| compound | symmetry | theory | remark | mixing energy relative to SnSi$_3$ and CSi$_3$ in the P3m1 structure [meV per atom] |
|---|---|---|---|---|
| Sn$_3$CSi$_{12}$ | P3m1 | vdW-DF2 | doubtful: it includes the strain energy of another functional's geometry | 23.00 |